Calculated properties

HoAl$_{3}$C$_{3}$ in P6$_{3}$/mmc
functional: DFT (r2SCAN)
hole mass (in the ab plane): 1.0 m_e
hole mass (along c): 0.15 m_e

NiTh(PO$_{4}$)$_{2}$ in P$\bar{3}$m1
functional: r²SCAN+U
hole mass (in the ab plane): 1.9 m_e
hole mass (along c): 6.0 m_e

Tl$_{2}$CrCl$_{5}$ in P4/mmm
functional: r²SCAN+U+rVV10
hole mass (in the ab plane): 2.4 m_e
hole mass (along c): 0.72 m_e

TlMgSbS3 in P21/m
functional: r²SCAN+rVV10
hole mass (at 10° from a): 0.35 m_e
hole mass (along b): 0.37 m_e
hole mass (at 10° from the normal to the ab plane): 2.2 m_e

Cs$_{3}$Cd(NO$_{3}$)I$_{4}$ in Pnma
functional: r²SCAN+rVV10
hole mass (along a): 1.9 m_e
hole mass (along b): 3.8 m_e
hole mass (along c): 6.2 m_e

BaMoON$_{2}$ in C222$_{1}$
functional: DFT (r2SCAN)
hole mass (along b): 1.5 m_e
hole mass (along a): 2.0 m_e
hole mass (along c): 2.9 m_e

Ba3MoO6 in P21/c
functional: DFT (r2SCAN)
hole mass (along b): 3.6 m_e
hole mass (at 14° from the normal to the ab plane): 4.9 m_e
hole mass (at 14° from a): 7.9 m_e

Ge(TeO3)2 in P21/c
functional: DFT (r2SCAN)
hole mass (at 10° from the normal to the ab plane): 2.1 m_e
hole mass (along b): 2.8 m_e
hole mass (at 10° from a): 5.7 m_e

HgAsP in P3m1
functional: r²SCAN+rVV10
hole mass (in the ab plane): 4.4 m_e
hole mass (along c): 0.12 m_e

Na$_{3}$Ag$_{3}$CuF$_{8}$ in C2/m
functional: DFT (r2SCAN)
hole mass (at 21° from the normal to the ab plane): 10 m_e
hole mass (along b): 33 m_e

Sc2AlMoO6 in R3
functional: r²SCAN+U
hole mass (in the ab plane): 8.8 m_e
hole mass (along c): 4.3 m_e

C$_{5}$H$_{5}$BClNO$_{2}$ in P2$_{1}$/c
functional: r²SCAN+rVV10
hole mass (along b): 9.4 m_e
hole mass (at 18° from a): 16 m_e

C$_{9}$H$_{11}$N$_{3}$S$_{2}$ in P$\bar{1}$
functional: r²SCAN+rVV10
hole mass (at 24° from [1−10]): 5.5 m_e
hole mass (at 20° from [111]): 11 m_e
hole mass (at 3° from [11−1]): 18 m_e

dysprosium orthotantalate in C2/c
functional: DFT (r2SCAN)
hole mass (at 12° from the normal to the ab plane): 1.2 m_e
hole mass (at 12° from a): 3.0 m_e
hole mass (along b): 6.4 m_e

Ba$_{4}$Ta$_{2}$WO$_{12}$ in R3m
functional: DFT (r2SCAN)
hole mass (in the ab plane): 3.9 m_e
hole mass (along c): 18 m_e

CuMg$_{5}$O$_{6}$ in C2/m
functional: DFT (r2SCAN)
hole mass (at 4° from a): 12 m_e
hole mass (along b): 30 m_e